{"formula": "bare Mo(110)", "case": "ordered monolayer of the alkyne C20H38 (R-C≡CH → RCC* + ½ H2, R = octadecyl), 4.09 molecules per nm², 2 per cell", "xc": "r²SCAN+rVV10 on rev-vdW-DF2 geometries", "remark": "not checked against measurements", "reaction energy per molecule (from the uncoated surface and the gas, negative if favourable) [eV]": -5.05, "work function of the uncoated surface [eV]": 4.77}
{"formula": "bare anatase TiO2(101)", "case": "ordered monolayer of the carboxylic acid C5H10O2 (R-COOH → RCOO* + H*, R = butyl, H* on a surface anion), 2.58 molecules per nm², 1 per cell", "xc": "rev-vdW-DF2", "remark": "not checked against measurements", "reaction energy per molecule (from the uncoated surface and the gas, negative if favourable) [eV]": -1.57, "reaction energy per area (from the uncoated surface and the gas, negative if favourable) [eV/nm²]": -4.0}
{"formula": "bare monoclinic HfO2(001)", "case": "ordered monolayer of the amine C6H7N (R-NH2 → RNH2*, R = phenyl), 2.53 molecules per nm², 2 per cell", "xc": "BEEF-vdW on rev-vdW-DF2 geometries", "remark": "not checked against measurements; includes a rearrangement of the surface", "reaction energy per molecule (from the uncoated surface and the gas, negative if favourable) [eV]": -1.38}
{"formula": "bare W(110)", "case": "ordered monolayer of the amine C6H7N (R-NH2 → RNH2*, R = phenyl), 4.04 molecules per nm², 2 per cell", "xc": "rev-vdW-DF2", "remark": "not checked against measurements", "reaction energy per molecule (from the uncoated surface and the gas, negative if favourable) [eV]": -1.37, "reaction energy per area (from the uncoated surface and the gas, negative if favourable) [eV/nm²]": -5.5, "work function of the uncoated surface [eV]": 5.10}